First-principles data

Calculations on the alternating A- and B-type close-packed steps on the (0001) surface of hexagonal Ru (ruthenium) in P63/mmc (unreconstructed monatomic steps, vicinal (0 1 -1 12) surface, terrace width 14.0 Å, averaged over the two alternating steps) with PBEsol yield an E_step(unrelaxed) − E_step(relaxed) per step period of 119 meV, an additional missing neighbours per period along the step compared with the terraces (within 3.15 Å) of 2, a period along the step edge of 2.69 Å and a height of the surface step of 2.12 Å.
With PBEsol, we obtain for the step edge parallel to [1-11] between (110) terraces of WSi2 (tungsten disilicide) (C11b structure, unreconstructed, one layer high, from the vicinal (2 1 -1) surface with terraces 5.9 Å wide, lowest-energy edge termination in PBEsol at midway chemical potentials, whose least coordinated atom is Si with 5 neighbours, stoichiometric) an E_step(unrelaxed) − E_step(relaxed) per step period of 83 meV, an additional missing neighbours per period along the step compared with the terraces (within 3.13 Å) of 4, a period along the step edge of 4.52 Å and a height of the surface step of 2.27 Å.